DFT results

AuInSn4 [I-4m2] (on the lattice of AuAgSn4) was studied in r²SCAN, where its average nearest-neighbour interatomic distance equals 2.876 Å and its average In-site bond length (6 nearest neighbors) equals 2.921 Å.
AlKTe2 [P4_2/m, tetragonal] (under biaxial strain of +3% in the (001) plane) was studied in r²SCAN, where its hole eff. mass (directional harmonic avg.) equals 1.006 m_e, its strain energy equals 3.020 meV atom⁻¹ and its half-trace of the in-plane stress tensor (compression negative) equals 0.325 GPa.
Ag2CdSSnTe3 [Cm, monoclinic] (Cm-type order, 50% pairs of dissimilar atoms) was studied in PET-OMat-S (machine-learned potential), where its compression modulus equals 38 GPa.
CaO4Si4 [I4_1/amd, tetragonal] was studied in PBEsol, where its V/N equals 21 Å³ per atom.